crystal; space group; case; theory; remark; result
Al-doped rutile TiO2 with 2 Al replacing Ti and 1 O vacancy per 16 formula units; -; coherent epitaxial (110) film on SnO2, most stable of the arrangements tested, P1 structure; r²SCAN+rVV10; "not checked against measurements; the rutile cell can't hold a distortion that may lower it; for one orientation of the dopants"; "effective CN of Ti atoms 4.5; max. Ti displacement from ideal site 0.43 Å; max. O displacement from ideal site 0.27 Å"
gaseous BI; -; name: boron monoiodide; binary-encounter-Bethe (BEB) theory on Hartree-Fock orbitals with an ωB97M-V threshold; not checked against measurements; "total ionisation cross section σ_ion for 10 eV electrons 0.0971 Å²; total ionisation cross section σ_ion for 12 eV electrons 0.748 Å²; total ionisation cross section σ_ion for 15 eV electrons 2.17 Å²; total ionisation cross section σ_ion for 20 eV electrons 4.08 Å²; total ionisation cross section σ_ion for 30 eV electrons 6.16 Å²; total ionisation cross section σ_ion for 50 eV electrons 7.30 Å²"
dried a-SiO2 with strained, exposed Si atoms and 1.4 free OH groups per nm²; -; "C atom (in C9H24N3Zr; bonded to 2 H, N and C; C-N 1.45 Å, C-C 1.53 Å; one of 2 alike) of reacted Zr(NEtMe)4 (split into C9H24N3Zr (on O and Si) and C3H8N (on Si)), adsorbed at a surface density of 0.69 × 10¹⁴ per cm²"; HSE06 ΔSCF on r²SCAN+rVV10 geometries; "not checked against measurements; one small patch, and a learned potential made the glass; the surface is metastable, as it has a lower form; other products may be lower"; core-level C 1s binding-energy shift (relative to C bonded to 2 H, N and C in gaseous Zr(NEtMe)4) 0.40 eV
monoclinic hafnium dioxide; P2_1/c, #14; Si–Si defect pair (Si_{Hf}–Si_{Hf}), q = 0, point group C1; HSE06 at r²SCAN's lattice; -; "avg. Si–O separation (3 O neighbours, Si of the defect nearer to its closest O) 1.657 Å; avg. Si–O separation (3 O neighbours, Si of the defect more distant from its closest O) 1.744 Å"
gaseous CuCp(CNMe); -; name: (cyclopentadienyl)(methyl isocyanide)copper; PBE0-D3(BJ)//ωB97X-D3(BJ); "not checked against measurements; the ion is at best metastable"; vertical detachment energy (VDE) of the anion 1.13 eV
Ru (ruthenium metal); P6_3/mmc, #194; Br interstitial (Br_{i}), minimum-energy position, CN = 4 (Br–Ru), via dissociation of HBr into dissolved Br and free H2; RPBE on rescaled r²SCAN geometries; "not checked against measurements; the small cell strains the interstitial, raising its energy"; "E_sol (no ZPE) 9.79 eV; zero-point-corrected dissolution energy (zero-point term from r²SCAN) 9.82 eV"
InGaZnO4 in the amorphous state; -; "O atom (bonded to 1 In, 1 Ga and 2 Zn; 3.11 Å from the defect) at interstitial H (charge +1; as a hydroxyl; nearest metals Ga at 2.4 Å, Zn at 2.5 Å, In at 2.7 Å, Ga at 2.8 Å and In at 3.1 Å)"; HSE06 on r²SCAN geometries; "such values missed their lab check; a learned potential made the glass"; ¹⁷O quadrupole coupling constant (C_Q) 3.90 MHz
*MoO2Br2 + *B → *MoO2Br + *BBr on Mo(321); -; -; harmonic transition-state theory on r²SCAN+rVV10//rev-vdW-DF2; "the same calculation in rev-vdW-DF2 missed its lab check on barriers; the saddle has no imaginary mode on a rigid slab; close to its periodic image, so may depend on the cell's size; the barrier may be too low, as DFT didn't follow the whole path"; "log10(kf/s⁻¹) at 200 °C, per site at unit coverages -4.8; log10(kf/s⁻¹) at 300 °C, per site at unit coverages -1.8; log10(kf/s⁻¹) at 400 °C, per site at unit coverages 0.3; log10 of the backward rate constant in site⁻¹ s⁻¹ at 300 °C and unit coverages 2.8"
gaseous CrO2; -; name: chromium dioxide; ωB97X-D3(BJ); -; "distance between the central Cr atom and a coordinating O atom 1.582 Å; oxygen–chromium–oxygen angle 134 deg"
bixbyite indium sesquioxide; -; substitutional Ti impurity at the In site (Ti_{In}), In site with C2 symmetry, charge state +1; r²SCAN; -; "d_Ti–O (2 nearest O) 1.94 Å; longitudinal force constant ΦL(Ti–O) for the 2 O atoms nearest to Ti 5.7 eV/Å²; distance from Ti to each of its 3rd to 4th closest O neighbors 1.98 Å; k_stretch(Ti–O) for the 3rd–4th nearest O 4.2 eV/Å²; titanium–oxygen separation for the 5th to 6th closest neighbouring oxygen atoms 2.16 Å; k_stretch(Ti–O) for the 5th–6th nearest O 0.3 eV/Å²"
gas-phase reaction Hf(MeCp)2(CH3)2 + Si(NH2)4 → Hf(NHSi(NH2)3)(MeCp)(CH3)2 + MeCpH; -; "second reactant: a molecular model of an amino group; surface modeled: silicon nitride; MeCpH: 1-methylcyclopentadiene"; PW6B95-D3(BJ)//ωB97X-D3(BJ); "not checked against measurements; another of the model's groups binds in the highest saddle, which may lie too low"; Δ‡H at 298 K (singlet PES, referenced to separated reactants) 90.8 kJ/mol
amorphous phase of In-Ga-Zn-O with 5:1:6 cation stoichiometry; -; "Ga atom (bonded to 4 O; 3.89 Å from the defect) at an O vacancy holding one H (charge +1; as H on metal; the missing O was bonded to 2 In and 2 Zn; nearest metals Zn at 2.0 Å, In at 2.2 Å, Zn at 2.2 Å, In at 2.3 Å and Ga at 3.7 Å)"; r²SCAN; "not checked against measurements; a learned potential made the glass; without the cell's charged background, about 0.2 eV higher per unit of positive charge; with the core hole its sign may differ"; "initial-state Ga 1s core-level binding energy shift relative to the Ga average in the defect-free film -0.12 eV; initial-state ΔBE(Ga 1s) vs. the same atom without the defect 0.04 eV"
WSi2 (tungsten disilicide); I4/mmm, #139; free-standing (110) slab, 0.68 nm thick,, thickness: 3 atomic layers, top-side adsorbate: ordered H at 5.6 atoms/nm², temperature: 300 K, transport direction: [1-10]; r²SCAN; not checked against measurements; "ballistic conductance per unit width G/W 3.65 G₀/nm; area-normalized ballistic conductance 0.415 ×10¹⁵ S/m²; specific ballistic conductance (G/A) divided by its bulk value 3.16; electrical conductivity normalized to the bulk value for the same constant relaxation time 1.10; ballistic conductance ratio G/G_clean (same crystallographic direction) 0.521"
α-AlF3(01-12), 5c site; -; reaction Al(CH3)3* → Al vacancy + Al(CH3)3(g) at a top Al atom (originally bonded to 5 F), surface unit cell of 1.92 nm²; HSE06-D3(BJ)//r²SCAN+rVV10; "not checked against measurements; a state may be metastable; includes a rearrangement of the surface"; etch product desorption energy 2.23 eV
fluorinated α-Al2O3(0001) with 10.2 F/nm²; -; ligand transfer F* + SiCl2(CH3)2 → Cl* + SiFCl(CH3)2, which hands Cl to a top Al atom (originally bonded to 2 O and 2 F), surface unit cell of 1.37 nm²; HSE06-D3(BJ)//r²SCAN+rVV10; "not checked against measurements; the starting site has a lower form"; "adsorption energy before reaction (negative if bound) -0.71 eV; reaction energy at infinite separation of both reactants and products -0.29 eV; ΔE from separated reactants to adsorbed products, prior to desorption -0.75 eV; E_des(product) 0.46 eV"
H2S on the GaN(0001) surface with 3/4 ML OH and 1/4 ML H2O on the top Ga atoms; -; molecularly adsorbed at 0.95 per nm²; RPA+rSE@PBEsol//r²SCAN+rVV10; "not checked against measurements; the slab has an unscreened polarization field; the surface is metastable, as it has a lower form"; adsorbate binding energy Eb (more negative = stronger binding) -0.36 eV
gas-phase reaction CH3CH(OH)CH2NCH2 → CH3CH(CH2)OH + CH2N; -; -; a collision-limit estimate on CCSD(T)//PBE0-D3(BJ) with Lindemann falloff; not checked against measurements; log10 of an upper bound on the rate constant in s⁻¹ at 300 °C, in 100 Pa of N2 -8.7
ZnO (zinc(II) oxide); -; substitutional Sn impurity at the Zn site (Sn_{Zn}), most stable configuration of each charge state; HSE; "unreliable, as a carrier is only weakly bound; not checked against measurements"; "change in charged-state formation energy at EF = VBM, q = +1, hydrostatic ΔV/V = -1.5% 177 meV; strain-induced shift in formation energy under -2% in-plane biaxial strain on (001), q = +1, EF = E_VBM 267 meV; strain-induced shift in formation energy for charge state q = +1 with EF at the valence band maximum, uniaxial stress along [100], ε = -1% 56 meV; strain-induced shift in formation energy for charge state q = +1 with EF at the valence band maximum, uniaxial stress along [100], ε = +1% -26 meV"
polar orthorhombic (Pca21) ZrO2 with 6.25% Ce on the cation sites, the dopants filling adjacent cation planes in turn, normal to the b axis; -; stress-free Zr30Ce2O64 cell, monodomain, 1 = long axis, 3 = polarization direction with fluorite as the nonpolar reference; DFT-LDA; not checked against measurements; "e33 -2.03 C m⁻²; e31 -1.15 C m⁻²; e32 -1.76 C m⁻²; e15 -0.14 C m⁻²; e24 0.78 C m⁻²"
Rh(111) surface step *Rh(acac)2 + *O → *Rh(CH3C(O)CHC(CH2)O)(acac) + *OH; -; acac: acetylacetonate; r²SCAN+rVV10//rev-vdW-DF2; "this method puts whole depositions too far uphill; the slab's lower magnetic state isn't used"; reaction energy with each species adsorbed separately -0.24 eV
Nb(110) with a terrace Br coverage of 3.3 nm⁻²; -; etch step *NbBr2 + *Br → NbBr3(g) (the Nb is an adatom, and takes Br from the terrace), surface unit cell of 1.23 nm²; RPBE//r²SCAN+rVV10; "not checked against measurements; the open-shell product is less sure"; overall barrier height with desorption, max(Ej − Ei) for state j after state i 3.56 eV
tetragonal (P42/nmc) ZrO2 with Al on 6.25% of the cation sites, Ce on 3.12% of the cation sites and compensating vacancies on 1.56% of the O sites; -; stress-free, one quasi-random Zr29Al2CeO63 cell; DFT-LDA; not checked against measurements; orientationally averaged ε∞ 5.53
hydrogen-free silicon oxycarbide glass with 9 atomic percent carbon (simulated as Si42C10O64); -; reaction Si-C + H2O → Si-OH + H-C of one molecule with one Si-C bond, at one 1.98 Å bond picked for a low product, with the attacked Si bonded to 3 O and 1 C, and the leaving C to 4 Si at angles of 108°, 108° and 120° to the bond, at the transition state; r²SCAN+rVV10; "the glass is a bond-switching model; the highest of 3 saddles; a higher saddle may lie on the way"; "Bader charge on Si at the site of attack 3.19 e; QTAIM charge of the leaving C atom -2.73 e; QTAIM charge of the molecule's O atom -1.43 e; QTAIM charge of the transferred H atom 0.68 e"
C on Si's site near the interface of nitrided SiO2 on 4H-SiC(11-20); -; 0.9 Å into the 4H-SiC from interface 2, at a site bonded to 1 C + 2 N + 1 O, Fermi level at the VBM of 4H-SiC, against graphite and Si; HSE; "one site in one model; not checked against measurements"; "formation energy for a defect charge of +1 5.26 eV; formation energy for a defect charge of 0 5.26 eV; formation energy for a defect charge of -1 8.88 eV; formation energy for a defect charge of -2 12.71 eV"